According to r2SCAN+rVV10, BaAu$_2$O$_2$ (space group I4$_1$/amd) has a mean atomic volume of 19 Å3/atom.